First-principles data

| crystal | space group | theory | result |
|---|---|---|---|
| Rb2CaP2O6 | R-3m, #166 | DFT (r2SCAN) | electron mass (in the ab plane) 0.55 m_e; electron mass (along c) 0.59 m_e |
| C32H26CoF6N2O6 | P-1, #2 | r2SCAN+rVV10 | electron mass (at 11° from [1−10]) 25 m_e |
| C5H4ClNO | Fdd2, #43 | r2SCAN+rVV10 | electron mass (along c) 1.9 m_e; electron mass (along a) 1.9 m_e |
| BaTaV2O8 | P1 | r2SCAN+U | electron mass (at 11° from the normal to the ac plane) 0.74 m_e; electron mass (at 12° from a) 1.6 m_e; electron mass (along c) 2.7 m_e |
| lithium gold oxide (Li5AuO4) | C2/m, #12 | DFT (r2SCAN) | electron mass (at 4° from [101]) 0.72 m_e; electron mass (along b) 1.1 m_e; electron mass (at 4° from [10−1]) 7.1 m_e |
| lithium neptunium nitride (Li5NpN4) | Immm, #71 | DFT (r2SCAN) | electron mass (along a) 2.6 m_e; electron mass (along b) 5.3 m_e; electron mass (along c) 17 m_e |
| aluminum tantalum sulfide (AlTaS4) | P2/m, #10 | r2SCAN+rVV10 | electron mass (along b) 0.11 m_e; electron mass (at 11° from [101]) 0.56 m_e; electron mass (at 9° from [10−1]) 2.3 m_e |
| Bi2AsS2 | C2/m, #12 | r2SCAN+rVV10 | electron mass (at 3° from a) 0.092 m_e; electron mass (along b) 0.96 m_e; electron mass (at 3° from the normal to the ab plane) 1.1 m_e |
| potassium lithium yttrium chloride (KLiY2Cl8) | P2/m, #10 | r2SCAN+rVV10 | electron mass (along b) 0.71 m_e; electron mass (at 8° from a) 11 m_e; electron mass (at 8° from the normal to the ab plane) 48 m_e |
| Ag2AuSbS4 | Pmn2_1, #31 | DFT (r2SCAN) | electron mass (along a) 0.17 m_e; electron mass (along b) 0.45 m_e; electron mass (along c) 0.70 m_e |
| sodium copper thorium selenide (Na2Cu2ThSe4) | C2/m, #12 | DFT (r2SCAN) | electron mass (along c) 0.49 m_e; electron mass (along b) 0.63 m_e; electron mass (normal to the bc plane) 5.8 m_e |
| manganese iron tantalum oxide (Mn2FeTa6O18) | C2/m, #12 | r2SCAN+U | electron mass (at 2° from [10−1]) 1.1 m_e; electron mass (along b) 3.6 m_e; electron mass (at 22° from the normal to the ab plane) 3.7 m_e |
| strontium scandium antimonide (Sr3ScSb3) | P2_1/c, #14 | r2SCAN+rVV10 | electron mass (at 7° from [101]) 3.6 m_e; electron mass (at 23° from a) 4.6 m_e; electron mass (along b) 7.6 m_e |
| C7H5NO5Sr | P-1, #2 | r2SCAN+rVV10 | electron mass (at 4° from b) 5.5 m_e; electron mass (at 8° from the normal to the bc plane) 16 m_e; electron mass (at 4° from the normal to the ab plane) 36 m_e |
| Pr4B4O11F2 | C2/c, #15 | DFT (r2SCAN) | electron mass (at 18° from [101]) 1.7 m_e; electron mass (at 17° from [10−1]) 4.7 m_e; electron mass (along b) 5.5 m_e |
| K3La2PrO6 | C2/m | DFT (r2SCAN) | electron mass (normal to the ab plane) 0.70 m_e; electron mass (along a) 0.88 m_e; electron mass (along b) 0.88 m_e |